First-principles data

compound, space group, method, B0 [GPa]
AuBa₂O₃, #71, MACE-MPA-0 (machine-learned potential), 70